Computed values

We ran PBE on BaCaMg₂Zn₂ intermetallic in Amm2 ((100) in-plane biaxial strain of +1%) (remark: doubtful) and found that its ΔE vs. the undeformed cell is 0.839 meV per atom.

When Se in P3₁21 (uniaxial [11-20] strain of +1%) is calculated with PBE+D3(BJ), the conduction-band effective mass is 0.11 m₀.

When FeGeSi in Ima2 (AFM, alternating (001) planes) is calculated with PBE (remark: doubtful: it includes the strain energy of another functional's geometry), the total energy with respect to the ferromagnetically initialised solution is -27.82 meV per Fe atom.

We ran PBEsol on SiSn in P-6m2 and found that its computed energy gap is 0.17 eV.

We ran Stillinger-Weber (force field) on CdHgTe₂ (cadmium mercury telluride) in P3m1 (+2% equibiaxial strain in (0001), other strain components zero) (remark: without LO-TO splitting) and found that its highest phonon wavenumber at q = 0 (without LO–TO splitting) is 191 1/cm.

When NbZrTi₂Si₄ (niobium zirconium titanium silicide) in Pm is calculated with r²SCAN, the computed energy gap is 0.00 eV.

When Ba2SrTi3O9 in Amm2 (-1% biaxial strain in the (001) plane) is calculated with PBEsol (remark: doubtful), the mh* (harmonic average over directions) is 1.168 m₀.

When a nanosheet of SnCdS₂ (tin cadmium sulfide) is calculated with r²SCAN, the conduction-band effective mass is 0.37 m₀.